DFT results

According to DFT (PBEsol), Pb₃CdSn₂Se₆ in Cmmm (on the lattice of Pb3CdSn2S6) (remark: doubtful) has a density of states within about 0.4 eV of the Fermi level of 0.108 states/eV per atom.
At the DFT (LDA) level, La₇Ni₃ in P6₃mc shows a density of states within about 0.4 eV of the Fermi level of 1.184 states/eV per atom.
According to DFT (PBE), MnFeTi₄O₈ in F4̄3m has a density of states within about 0.4 eV of the Fermi level of 0.602 states/eV per atom, a spin polarisation near the Fermi level of -50.72 % and a largest spin moment on one atom of 3.995 μB.
At the DFT (PBE) level, FeNiO₂ in P3m1 (remark: doubtful) shows a density of states within about 0.4 eV of the Fermi level of 0.960 states/eV per atom and a spin polarisation near the Fermi level of -55.80 %.
At the DFT (PBEsol) level, Ba₃TaTi₂O₉ in P4/mmm (at 6 GPa) shows a density of states within about 0.4 eV of the Fermi level of 0.177 states/eV per atom.
According to DFT (PBE), WTiO₄ in Pnc2 (-1.6% uniaxial strain along [100]) has a density of states within about 0.4 eV of the Fermi level of 0.632 states/eV per atom, an energy relative to the unstrained cell of 1.979 meV/atom and a uniaxial stress, positive in tension of -3.950 GPa.
At the DFT (PBE) level, Sn4C9Si3 in P3m1 (at 4 GPa) shows a density of states within about 0.4 eV of the Fermi level of 0.170 states/eV per atom.
At the DFT (LDA) level, Sb in P4/mmm shows a density of states within about 0.4 eV of the Fermi level of 0.535 states/eV per atom.
According to r2SCAN+rVV10, HfZrTa3NbC6 in Cm (+2.25% uniaxial strain along [001], other dimensions held) has a density of states within about 0.4 eV of the Fermi level of 0.292 states/eV per atom.
At the DFT (PBE) level, Ti₂MoAlC₂ in P6₃mc (-3% biaxial strain in the (11-20) plane, other dimensions held) shows a density of states within about 0.4 eV of the Fermi level of 0.336 states/eV per atom, an energy relative to the unstrained cell of 34.11 meV/atom and a mean in-plane stress, positive in tension of -15.56 GPa.
According to DFT (r2SCAN), K₃W₄O₁₂ in Im3̄m (at 8 GPa) has a density of states within about 0.4 eV of the Fermi level of 0.168 states/eV per atom.
According to PBE+D3(BJ), InB2Sb3 in P-6m2 has a density of states within about 0.4 eV of the Fermi level of 0.336 states/eV per atom.
At the DFT (PBE) level, TiNi₄As₂ in P4₂/mnm (-1.5% uniaxial strain along [110]) shows a density of states within about 0.4 eV of the Fermi level of 0.854 states/eV per atom, an energy relative to the unstrained cell of 1.303 meV/atom and a uniaxial stress, positive in tension of -2.412 GPa.
According to DFT (PBEsol), Pt₃PdSi₄ in Pmc2₁ (-1.5% uniaxial strain along [100], other dimensions held) has a density of states within about 0.4 eV of the Fermi level of 0.250 states/eV per atom, an energy relative to the unstrained cell of 2.698 meV/atom and a uniaxial stress, positive in tension of -3.989 GPa.
At the DFT (LDA) level, GeBiSbTe₄ in C2/m (+1% biaxial strain in the (010) plane) (remark: doubtful: the average over energy may be far from the value at the Fermi level itself, and can even change the other way) shows a density of states within about 0.4 eV of the Fermi level of 0.440 states/eV per atom.
At the DFT (PBE) level, Ba₅Si₃ in I4/mcm shows a density of states within about 0.4 eV of the Fermi level of 0.635 states/eV per atom.
According to DFT (PBEsol), Au₅Ag₆Sb₃ in P3m1 (remark: doubtful) has a density of states within about 0.4 eV of the Fermi level of 0.334 states/eV per atom.
According to PBE+D3(BJ), W₂MoReTe₈ in Pm (-1.6% biaxial strain in the (001) plane) has a density of states within about 0.4 eV of the Fermi level of 0.358 states/eV per atom, an energy relative to the unstrained cell of 6.133 meV/atom and a mean in-plane stress, positive in tension of -2.606 GPa.
At the PBE+D3(BJ) level, ordered SnReS₃.₅Se₀.₅ in Pm shows a density of states within about 0.4 eV of the Fermi level of 0.363 states/eV per atom.
At the optB88-vdW level, ordered Sb₂Se₀.₅S₀.₅ in P3̄m1 (remark: doubtful) shows a density of states within about 0.4 eV of the Fermi level of 0.465 states/eV per atom.
At the WC level, CrTiCN in Cm (+2.4% biaxial strain in the (001) plane) shows a density of states within about 0.4 eV of the Fermi level of 0.358 states/eV per atom and a largest spin moment on one atom of 1.739 μB.
At the rev-vdW-DF2 level, ferrous chloride (FeCl₂) in C2/m (-3% biaxial strain in the (001) plane) (remark: not the ground state; doubtful) shows a density of states within about 0.4 eV of the Fermi level of 0.905 states/eV per atom.
At the DFT (r2SCAN) level, Hf2Nb2Mo2C5 in Cm (+0.8% biaxial strain in the (001) plane) shows a density of states within about 0.4 eV of the Fermi level of 0.338 states/eV per atom, an energy relative to the unstrained cell of 2.292 meV/atom and a mean in-plane stress, positive in tension of 3.750 GPa.
According to DFT (PBE), Mg₁₄SiAs in Amm2 has a density of states within about 0.4 eV of the Fermi level of 0.420 states/eV per atom.
At the WC level, CoPt4Ni3Si8 in Pm (+1.6% uniaxial strain along [001]) shows a density of states within about 0.4 eV of the Fermi level of 0.286 states/eV per atom.
At the PBE+D3(BJ) level, VNb₃S₄Se₄ in P3̄m1 (-2% biaxial strain in the (0001) plane) shows a density of states within about 0.4 eV of the Fermi level of 0.518 states/eV per atom, a spin polarisation near the Fermi level of 0.51 %, an energy relative to the unstrained cell of 9.145 meV/atom and a mean in-plane stress, positive in tension of -3.822 GPa.
At the DFT (LDA) level, Mg₂CeCu₉ in P6₃/mmc (-1% biaxial strain in the (11-20) plane) shows a density of states within about 0.4 eV of the Fermi level of 0.866 states/eV per atom, an energy relative to the unstrained cell of 1.846 meV/atom and a mean in-plane stress, positive in tension of -2.237 GPa.
According to WC, Co₂ZnO₃ in C2/m (no spin) has a density of states within about 0.4 eV of the Fermi level of 1.073 states/eV per atom.
According to PW91, Co₂OS in P4̄m2 (no spin) has a density of states within about 0.4 eV of the Fermi level of 1.237 states/eV per atom.
At the RPBE level, Fe₂IrPd in P4/mmm (+1.6% biaxial strain in the (001) plane, other dimensions held) (remark: doubtful: the average over energy may be far from the value at the Fermi level itself, and can even change the other way) shows a density of states within about 0.4 eV of the Fermi level of 0.759 states/eV per atom.
According to DFT (r2SCAN), HfZrAlN3 in P3m1 has a density of states within about 0.4 eV of the Fermi level of 0.163 states/eV per atom.
At the r2SCAN+rVV10 level, TaSi5Ge6 in P-4m2 (at 6 GPa) shows a density of states within about 0.4 eV of the Fermi level of 0.282 states/eV per atom.